First-principles data

Sn replacing In (site 1 of 3) in Ti₆TaIn₅ intermetallic (No. 65) (6.67% Sn) was studied in r2SCAN+SOC, where its density of states within about 0.4 eV of the Fermi level equals 0.870 states/eV per atom.

Sc2RuPd (P4/mmm) was studied in SCAN (remark: doubtful), where its density of states within about 0.4 eV of the Fermi level equals 0.287 states/eV per atom.

HfTaSe₂Te₂ (No. 8) was studied in rVV10, where its density of states within about 0.4 eV of the Fermi level equals 0.490 states/eV per atom.

Within PBEsol, Mn replacing Ni (site 2 of 3) in Hf₂PdNi₃Al₂ intermetallic (No. 115) (1 in 12) is found to have a density of states within about 0.4 eV of the Fermi level of 0.646 states/eV per atom.

Within WC, a neutral vacancy on the vanadium sublattice (next to 8 V) in V₃W intermetallic (No. 225) (32-atom cell) is found to have a density of states within about 0.4 eV of the Fermi level of 1.356 states/eV per atom.

Within optB88-vdW, Ag₂V₃S₆Te (No. 189) is found to have a density of states within about 0.4 eV of the Fermi level of 0.469 states/eV per atom.

Within PBEsol, Ge substituting for Ni (site 4 of 4) in MnFe8Co3Ni4 (P4mm) (25% Ge) (remark: doubtful) is found to have a density of states within about 0.4 eV of the Fermi level of 1.077 states/eV per atom, a spin polarisation near the Fermi level of -12.58 %, a net spin moment of the cell of 21.53 μB and a largest spin moment on one atom of 2.629 μB.

A substitutional Sn impurity in Ni (1 in 27) was studied in HISS (remark: doubtful: the cell isn't fully relaxed), where its density of states within about 0.4 eV of the Fermi level equals 0.318 states/eV per atom, its spin polarisation near the Fermi level equals -26.23 %, its net spin moment of the cell equals 22.72 μB and its largest spin moment on one atom equals 1.149 μB.

the nickel vanadium selenide NiV₂Se₆ (No. 12) was studied in r2SCAN+SOC, where its density of states within about 0.4 eV of the Fermi level equals 0.305 states/eV per atom.

A neutral Mn-on-Ni antisite (next to 4 Fe and 8 Ni) in MnFe₂PtNi₁₂ intermetallic (No. 139) (32-atom cell) was studied in PBEsol, where its density of states within about 0.4 eV of the Fermi level equals 1.093 states/eV per atom, its spin polarisation near the Fermi level equals -27.09 %, its net spin moment of the cell equals 35.2 μB and its largest spin moment on one atom equals 3.366 μB.

A neutral vacancy on the Co sublattice in FeCo₂PtNi₄ intermetallic (No. 47) (32-atom cell) was studied in r²SCAN, where its density of states within about 0.4 eV of the Fermi level equals 0.761 states/eV per atom, its spin polarisation near the Fermi level equals -63.13 %, its net spin moment of the cell equals 38.84 μB and its largest spin moment on one atom equals 3.150 μB.

In replacing Sn in Cu₂HgSnSe₂Te₂ (No. 5) (25% In) was studied in HSE12s, where its density of states within about 0.4 eV of the Fermi level equals 0.250 states/eV per atom.

Within r²SCAN, Ca₂Ta₃NbRu₆ intermetallic (No. 107) is found to have a density of states within about 0.4 eV of the Fermi level of 0.529 states/eV per atom, a shear modulus (Hill average) of 81.99 GPa, a Young's modulus (Hill average) of 206.9 GPa, an energy of mixing from CaNb2Ru3 and CaTa2Ru3 in the P4/mmm structure of 0.669 meV/atom, a Poisson's ratio (Hill average) of 0.262 and a longitudinal speed of sound in a polycrystal of 4.885 km/s.

the tin platinum selenide SnPt₄Se₁₀ (No. 164) was studied in rSCAN, where its density of states within about 0.4 eV of the Fermi level equals 0.182 states/eV per atom.

A neutral Fe vacancy in CaFe2Al3 (Cmcm) (24-atom cell) was studied in HSE06, where its density of states within about 0.4 eV of the Fermi level equals 0.333 states/eV per atom, its spin polarisation near the Fermi level equals 0.98 %, its net spin moment of the cell equals 16.68 μB and its largest spin moment on one atom equals 2.807 μB.

Within r2SCAN+SOC, a neutral vacancy on the Pd sublattice (site 2 of 3) in palladium nickel silicide Pd₃NiSi₄ (No. 6) (32-atom cell) is found to have a density of states within about 0.4 eV of the Fermi level of 0.280 states/eV per atom.

A neutral Sn vacancy (site 1 of 2) in MoPd12Sn3 (P4/mmm) (32-atom cell) was studied in r²SCAN, where its density of states within about 0.4 eV of the Fermi level equals 0.521 states/eV per atom, its spin polarisation near the Fermi level equals 18.50 %, its net spin moment of the cell equals 2.081 μB and its largest spin moment on one atom equals 0.952 μB.

Within optPBE-vdW, NbMnPt14 (P4/mmm) is found to have a density of states within about 0.4 eV of the Fermi level of 1.023 states/eV per atom, a spin polarisation near the Fermi level of 8.77 % and a largest spin moment on one atom of 3.619 μB.

Within r²SCAN, Mo replacing Hf (next to 6 Hf and 8 Mn) in Hf₃Mn₂Ir intermetallic (No. 123) (16.7% Mo) is found to have a density of states within about 0.4 eV of the Fermi level of 0.358 states/eV per atom, a net spin moment of the cell of 0.000 μB and a largest spin moment on one atom of 0.000 μB.

Within PBEsol, Ti₂Al₅ intermetallic (No. 2) is found to have a density of states within about 0.4 eV of the Fermi level of 0.604 states/eV per atom.

Ta replacing Nb in a sheet of hafnium niobium selenide HfNb₂Se₆ (1 in 6) was studied in optB88-vdW (remark: doubtful: the cells may differ in a second way, such as a distortion that only some of them made, so their differences needn't come from the stated change), where its density of states within about 0.4 eV of the Fermi level equals 0.348 states/eV per atom.

CaPtP (P213) was studied in PBEsol (remark: doubtful: the average over energy may be far from the value at the Fermi level itself, and can even change the other way), where its density of states within about 0.4 eV of the Fermi level equals 0.329 states/eV per atom.

Within r²SCAN, a neutral vacancy on the Te sublattice (3-fold site) in Hf₃PTe₃ (No. 11) (28-atom cell) is found to have a density of states within about 0.4 eV of the Fermi level of 0.399 states/eV per atom.

Within vdW-DF-C09, a neutral Cu-on-Ni antisite in LaNiCu₂ intermetallic (No. 160) (32-atom cell) is found to have a density of states within about 0.4 eV of the Fermi level of 0.603 states/eV per atom.